Calculated properties

monoclinic Bi<sub>2</sub>Se<sub>2</sub>Te in No. 6; r2SCAN+D3(BJ); shortest interatomic distance involving Bi 2.824 Å